[r2SCAN+rVV10] pristine copper (100) substrate, Si atom (bonded to 3 C and Cl) of intact adsorbed SiMe3Cl, surface coverage 0.99 nm⁻²: smallest bonded Si–C distance = 1.85 Å, longest Si-C bond distance = 1.86 Å, bond distance R(Si–Cl) = 2.12 Å, vertical distance above the highest heavy atom of the adsorbate-free surface = 3.8 Å